DFT results

1. Pd₂Al₃ in P3̄m1, no. 164, free-standing wire, 0.76 nm across and running along [21̄1̄0],, wire stoichiometry Al₇Pd₅, 12 atoms in the 1D unit cell, temperature 300 K, axial current flow: r2SCAN (remark: not checked against measurements; partly reconstructed from the ideal cut) G_ball 3.36 G₀, G_ballistic/A 0.575 ×10¹⁵ S/m², ballistic G/A as a fraction of the bulk value 1.07, (σ/τ)/(σ/τ)_bulk at equal constant τ 0.696
2. ZrSi2 in Cmcm, free-standing 0.84 nm diameter [001] nanowire, 12 atoms per repeat, as Zr4Si8, 300 K, current along the wire: RPBE on rescaled r2SCAN geometries (remark: not checked against measurements) ballistic electrical conductance for a chemical potential shift of -0.2 eV 2.53 G₀, ballistic electrical conductance for a chemical potential shift of -0.1 eV 2.49 G₀, ballistic electrical conductance for a chemical potential shift of +0.1 eV 3.21 G₀, ballistic electrical conductance for a chemical potential shift of +0.2 eV 2.71 G₀
3. TiSi2 in Fddd, free-standing 1.28 nm diameter [001] nanowire, with a the shortest axis and c the longest, 78 atoms per repeat, as Ti26Si52, 300 K, current along the wire: r2SCAN (remark: not checked against measurements; partly reconstructed from the ideal cut; magnetic here, unlike the bulk, perhaps spuriously; functionals differ widely on its moments) G_ball 1.21 G₀, G_ballistic/A 0.0733 ×10¹⁵ S/m², ballistic G/A as a fraction of the bulk value 0.137, (σ/τ)/(σ/τ)_bulk at equal constant τ 0.0219, percentage of ballistic conductance carried by majority-spin electrons 46 %
4. HfN in Fm3̄m, no. 225, free-standing wire, 0.43 nm across and running along [111],, wire stoichiometry Hf₅N₅, 10 atoms in the 1D unit cell, temperature 300 K, axial current flow: RPBE on rescaled r2SCAN geometries (remark: not checked against measurements; gapped, so only thermal carriers conduct and the value is very unsure) G_ball 0.0018 G₀, G_ballistic/A 0.0009 ×10¹⁵ S/m², ballistic G/A as a fraction of the bulk value 0.0008, (σ/τ)/(σ/τ)_bulk at equal constant τ 0.0001
5. HfSi₂ in Cmcm, no. 63, free-standing wire, 0.92 nm across and running along [100],, wire stoichiometry Hf₅Si₁₀, 15 atoms in the 1D unit cell, temperature 300 K, axial current flow: RPBE on rescaled r2SCAN geometries (remark: not checked against measurements; partly reconstructed from the ideal cut; its moments gain little, and may vanish with more k-points) ballistic electrical conductance for a chemical potential shift of -0.2 eV 3.93 G₀, ballistic electrical conductance for a chemical potential shift of -0.1 eV 2.33 G₀, ballistic electrical conductance for a chemical potential shift of +0.1 eV 2.94 G₀, ballistic electrical conductance for a chemical potential shift of +0.2 eV 3.31 G₀
6. Cu₃Al in Pmmn, no. 59, free-standing wire, 0.49 nm across and running along [001],, 7 atoms per axial period (Al₂Cu₅), b longer than a, at 300 K, conduction along the wire axis: r2SCAN (remark: not checked against measurements; partly reconstructed from the ideal cut; magnetic here, unlike the bulk, perhaps spuriously; another spin state competes) ballistic electrical conductance for a chemical potential shift of -0.2 eV 2.39 G₀, ballistic electrical conductance for a chemical potential shift of -0.1 eV 2.04 G₀, ballistic electrical conductance for a chemical potential shift of +0.1 eV 1.77 G₀, ballistic electrical conductance for a chemical potential shift of +0.2 eV 2.86 G₀
7. ScAl in Pm3̄m, no. 221, free-standing wire, 1.01 nm across and running along [110],, wire stoichiometry Al₁₀Sc₁₀, 20 atoms in the 1D unit cell, temperature 300 K, axial current flow: RPBE on rescaled r2SCAN geometries (remark: not checked against measurements; very sensitive to the Fermi level) G_ball 1.81 G₀, G_ballistic/A 0.170 ×10¹⁵ S/m², ballistic G/A as a fraction of the bulk value 0.438, (σ/τ)/(σ/τ)_bulk at equal constant τ 0.153, percentage of ballistic conductance carried by majority-spin electrons 60 %
8. Al₃Ir in P6₃/mmc, no. 194, free-standing wire, 0.43 nm across and running along [21̄1̄0],, wire stoichiometry Al₃Ir, 4 atoms in the 1D unit cell, temperature 300 K, axial current flow: r2SCAN (remark: not checked against measurements; magnetic here, unlike the bulk, perhaps spuriously; another spin state competes) G_ball 1.52 G₀, G_ballistic/A 0.822 ×10¹⁵ S/m², ballistic G/A as a fraction of the bulk value 3.50, (σ/τ)/(σ/τ)_bulk at equal constant τ 5.47, proportion of the ballistic conductance G_bal in the spin channel with the higher transmission 66 %